* ordered InSb0.75P0.25 [Cm], keeping the In4As3P lattice: B1WC calculated band gap Eg 1.0 eV
* Na2YBiTe3Se [Pm]: DD-PBE0 calculated band gap Eg 2.2 eV
* Li2ScGaTe4 [I-4]: DD-PBE0 calculated band gap Eg 2.4 eV
* YRu2GeP [I4mm]: PBEsol+DMFT calculated band gap Eg 0.0 eV
* YSc2InN [P4/mmm], uniaxial [110] strain of +0.75%: HSE12 calculated band gap Eg 0.0 eV
* NaGaO2 [I-42d]: HSE06 calculated band gap Eg 4.5 eV
* YAlO3 [P3m1], -1% biaxial strain in the (0001) plane: HSE06 calculated band gap Eg 4.5 eV
* CoPt2Pd [P4/mmm]: HSE06 calculated band gap Eg 0.0 eV